Rb2FeCrF6 (I4/mmm) was studied in r²SCAN+U, where its mass per unit volume equals 4.32 g/cc.
Within r²SCAN, Tl4PbSe3 (I4/mcm) is found to have a mass per unit volume of 8.99 g/cc, a formation energy ΔEcp relative to the most competing phases of 24 meV/atom and an E_coh of 2.82 eV per atom. In experiments on Tl4PbSe3 (tetragonal, P4/ncc), the density is 9.05 g/cm³ (experimental density).
Within r²SCAN, NaCaLuF6 (P3) is found to have a mass per unit volume of 5.50 g/cc, a formation energy ΔEcp relative to the most competing phases of -6 meV/atom and an E_coh of 5.47 eV per atom.
CoTeS8 (P1) was studied in GGA-PBE, where its mass per unit volume equals 2.64 g/cc and its E_coh equals 3.25 eV per atom.
FeVO4 (I41md) was studied in r²SCAN+rVV10, where its mass per unit volume equals 4.79 g/cc, its formation energy ΔEcp relative to the most competing phases equals 55 meV/atom and its E_coh equals 5.67 eV per atom. Experiment gives FeVO4 (P-1) a density of 3.68 g/cm³.
Within GGA-PBE, ZrSi2 (Fddd) is found to have a mass per unit volume of 4.90 g/cc, a formation energy ΔEcp relative to the most competing phases of 99 meV/atom, an E_coh of 5.67 eV per atom and a N(EF) of 0.34 per eV per atom. Experimentally, ZrSi2 (orthorhombic, Cmcm) has a density of 4880 kg/m³.
RaCuBS3 (C2/m) was studied in r²SCAN, where its mass per unit volume equals 4.58 g/cc, its formation energy ΔEcp relative to the most competing phases equals 41 meV/atom and its E_coh equals 4.49 eV per atom.
Cs2GeBr2Cl2 (I4/mmm) was studied in r²SCAN, where its mass per unit volume equals 3.62 g/cc, its formation energy ΔEcp relative to the most competing phases equals 35 meV/atom and its E_coh equals 3.07 eV per atom.
Cr3VO6 (R-3) was studied in r²SCAN+U, where its mass per unit volume equals 5.12 g/cc and its formation energy ΔEcp relative to the most competing phases equals -1 meV/atom.
RbMn2AlO6 (Cmcm) was studied in r²SCAN+rVV10, where its mass per unit volume equals 3.81 g/cc, its formation energy ΔEcp relative to the most competing phases equals 6 meV/atom and its E_coh equals 5.30 eV per atom.
Li2ZnIn2S5 (P-1) was studied in r²SCAN+rVV10, where its mass per unit volume equals 4.35 g/cc, its formation energy ΔEcp relative to the most competing phases equals 81 meV/atom and its E_coh equals 3.57 eV per atom.
LuYNi2 (Pmc21) was studied in r²SCAN, where its mass per unit volume equals 8.22 g/cc, its formation energy ΔEcp relative to the most competing phases equals 5 meV/atom, its E_coh equals 4.85 eV per atom and its N(EF) equals 0.61 per eV per atom.
RbPaF6 (P-31c) was studied in r²SCAN, where its mass per unit volume equals 4.07 g/cc, its formation energy ΔEcp relative to the most competing phases equals 33 meV/atom and its E_coh equals 5.38 eV per atom.
Within r²SCAN, Ga2GeSe (I-42d) is found to have a mass per unit volume of 5.09 g/cc, a formation energy ΔEcp relative to the most competing phases of -6 meV/atom and an E_coh of 3.37 eV per atom.
Within r²SCAN+D4, As2O3 (P21) is found to have a mass per unit volume of 4.07 g/cc and a formation energy ΔEcp relative to the most competing phases of 10 meV/atom. As measured, As2O3 (phase not stated) has a density of 3.86 g/cm³ (printed as specific gravity).
Within r²SCAN+rVV10, K2MnBr6 (I4/m) is found to have a mass per unit volume of 3.90 g/cc, a formation energy ΔEcp relative to the most competing phases of -32 meV/atom and an E_coh of 2.93 eV per atom.